Computed values

| Crystal | Space group | Case | Method | Result | experiment |
|---|---|---|---|---|---|
| rhombohedral Zr5C2N3 | R-3m | Cl-on-C substitution, 1 in 8 | DFT-PBE | length of lattice vector a 3.307 Å; lattice constant c 40.39 Å; average distance from the dopant site to its 6 nearest neighbors 2.523 Å; volume change per atom 1.838 % | - |
| monoclinic ordered Ge0.2Si0.8 | C2/m | Bi-on-Ge substitution, 1 in 6 | DFT-PBEsol | length of lattice vector a 6.759 Å; b lattice parameter 3.895 Å; lattice constant c 16.03 Å; average distance from the dopant site to its 4 nearest neighbors 2.644 Å; volume change per atom 1.913 % | - |
| tetragonal iron hemiboride (Fe2B) | I4/mcm | - | DFT-PBEsol | length of lattice vector a 4.983 Å; lattice constant c 4.156 Å | a = 5.109, c = 4.248 Å (CuAl2 type) |
| Ge3As4 | P31c | O substituting for As (site 2 of 4), 1 in 16 | DFT-PBEsol | length of lattice vector a 10.23 Å; lattice constant c 7.429 Å; average distance from the dopant site to its 3 nearest neighbors 1.982 Å; volume change per atom -0.997 % | - |
| TeSe | P3221 | I substituting for Se, under +1.6% of biaxial strain in the (0001) plane, 1 in 12 | PBE+D3(BJ) | length of lattice vector a 4.234 Å; lattice constant c 11.17 Å; average distance from the dopant site to its 2 nearest neighbors 3.042 Å; volume change per atom 1.536 % | - |
| trigonal tellurium | P3121 | Sb substitutional, 5.56% Sb | DFT-PBEsol | length of lattice vector a 4.373 Å; volume change per atom -0.369 % | - |
| rhombohedral PbCdSe2 | R-3m | Ag-on-Pb substitution, 1 in 7 | DFT-PBEsol | length of lattice vector a 4.109 Å; lattice constant c 20.12 Å; average distance from the dopant site to its 6 nearest neighbors 2.887 Å; volume change per atom -2.867 % | - |
| orthorhombic Be3ZnO4 | Amm2 | - | DFT-PBEsol | length of lattice vector a 2.779 Å; b lattice parameter 6.719 Å; lattice constant c 7.193 Å; theoretical density 3.867 g/cm3; average nearest-neighbour interatomic distance 1.659 Å; average bond length from Zn to its 4 closest atoms 1.909 Å | - |
| trigonal ScGe2SbSe5 | P3m1 | Cl-on-Se substitution (next to 3 Sc), 5% Cl | r²SCAN+rVV10 | length of lattice vector a 3.929 Å; lattice constant c 16.22 Å; average distance from the dopant site to its 3 nearest neighbors 2.662 Å; volume change per atom 0.613 % | - |
| MgZnO2 | R3m | Al substituting for Mg, 25% Al | DFT-PBEsol | length of lattice vector a 3.231 Å; lattice constant c 15.71 Å; average distance from the dopant site to its 4 nearest neighbors 1.816 Å; volume change per atom 0.033 % | - |
| monoclinic Co2Al3 | C2/m | - | DFT-PBEsol | length of lattice vector a 8.568 Å; b lattice parameter 2.734 Å; lattice constant c 6.454 Å; interaxial angle β in the conventional cell 120.4 deg | - |
| TiNbH4 | R-3m | - | DFT-PBEsol | length of lattice vector a 3.147 Å; lattice constant c 15.41 Å | - |
| rhombohedral PbCdS2 | R-3m | Bi-on-Pb substitution, 1 in 7 | DFT-PBEsol | length of lattice vector a 3.997 Å; lattice constant c 19.56 Å; average distance from the dopant site to its 6 nearest neighbors 2.848 Å; volume change per atom -0.068 % | - |
| rhombohedral ordered In0.5Ga0.5Te | R-3m | - | DFT-PBE | length of lattice vector a 4.311 Å; lattice constant c 21.26 Å; theoretical density 6.404 g/cm3; average nearest-neighbour interatomic distance 3.036 Å; minimum distance between any two atoms 3.017 Å | - |
| InGa3As4 | P3m1 | - | DFT (r2SCAN) | length of lattice vector a 4.070 Å; lattice constant c 26.95 Å | - |
| stannite CuZn2GaSe4 | I-42m | Hg-on-Cu substitution, 1 in 4 | DFT-PBEsol | length of lattice vector a 5.684 Å; lattice constant c 11.26 Å; average distance from the dopant site to its 4 nearest neighbors 2.647 Å; volume change per atom 3.518 % | - |
| cubic NaLiBa2H6 | Fm-3m | Cd-on-Na substitution, 1 in 4 | DFT-PBE | length of lattice vector a 8.255 Å; average distance from the dopant site to its 6 nearest neighbors 2.030 Å; volume change per atom 0.238 % | - |
| orthorhombic TiCuAl4 | Cmmm | - | DFT (r2SCAN) | length of lattice vector a 9.056 Å; b lattice parameter 11.07 Å; lattice constant c 4.335 Å | - |
| trigonal PtCu2 | P-3m1 | Au-on-Pt substitution, 1 in 9 | DFT-PBE | length of lattice vector a 2.708 Å; lattice constant c 6.398 Å; average distance from the dopant site to its 12 nearest neighbors 2.719 Å; volume change per atom 0.752 % | - |
| trigonal NbWMo | P3m1 | - | DFT (r2SCAN) | length of lattice vector a 4.522 Å; lattice constant c 2.777 Å | - |
| orthorhombic BAl3As4 | Amm2 | Zn-on-B substitution, 1 in 4 | DFT-PBEsol | length of lattice vector a 3.886 Å; b lattice parameter 7.752 Å; lattice constant c 11.13 Å; average distance from the dopant site to its 4 nearest neighbors 2.494 Å; volume change per atom 2.189 % | - |
| hexagonal HfNb3N4 | P-6m2 | - | DFT-PBEsol | length of lattice vector a 2.988 Å; lattice constant c 11.00 Å | - |
| NbWTe4 | - | P-on-Te substitution (next to 1 Nb and 2 W) in a sheet, under +3% of biaxial strain in its plane, 1 in 24 | DFT-PBE | length of lattice vector a 3.713 Å; b lattice parameter 6.434 Å; distance between the outermost atomic planes 3.745 Å; average distance from the dopant site to its 3 nearest neighbors 2.484 Å; relative change in area per atom 0.000 % | - |
| tetragonal Fe4Pt5Ni7 | P-4m2 | - | DFT-PBEsol | length of lattice vector a 3.654 Å; lattice constant c 14.70 Å | - |
| 4H-ZnS | P63mc | Al substituting for Zn (site 2 of 2), under +0.5% of biaxial strain in the (0001) plane, 25% Al | DFT (LDA) | length of lattice vector a 3.766 Å; lattice constant c 12.13 Å; average distance from the dopant site to its 4 nearest neighbors 2.279 Å; volume change per atom -0.224 % | - |
| PbSi4C5 | R3m | - | DFT-PBE | length of lattice vector a 3.215 Å; lattice constant c 40.03 Å | - |
| tetragonal SrAg2As2 | P4/nmm | - | DFT-PBEsol | length of lattice vector a 4.383 Å; lattice constant c 11.20 Å; theoretical density 6.996 g/cm3; average nearest-neighbour interatomic distance 2.744 Å; minimum distance between any two atoms 2.533 Å | - |
| trigonal GeSi5 | P-3m1 | As-on-Ge substitution, 1 in 8 | DFT-PBE | length of lattice vector a 3.909 Å; lattice constant c 19.02 Å; average distance from the dopant site to its 4 nearest neighbors 2.449 Å; volume change per atom -0.209 % | - |
| Ba3NBi | Pm-3m | - | DFT (r2SCAN) | length of lattice vector a 5.543 Å; theoretical density 6.190 g/cm3; average nearest-neighbour interatomic distance 3.001 Å; average bond length from Bi to its 12 closest atoms 3.920 Å | - |
| trigonal TiSnSe4 | P-3m1 | - | PBE+D3(BJ) | length of lattice vector a 3.683 Å; lattice constant c 11.86 Å | - |
| Sr4Te3S | Pm-3m | Ba substituting for Sr (next to 6 Te), 1 in 16 | DFT (r2SCAN) | length of lattice vector a 6.595 Å; average distance from the dopant site to its 6 nearest neighbors 3.363 Å; volume change per atom 1.280 % | - |
| hexagonal ordered InSe0.5S0.5 | P-6m2 | Bi-on-Se substitution, 1 in 8 | PBE+D3(BJ) | length of lattice vector a 3.935 Å; lattice constant c 16.82 Å; average distance from the dopant site to its 3 nearest neighbors 2.920 Å; volume change per atom 1.519 % | - |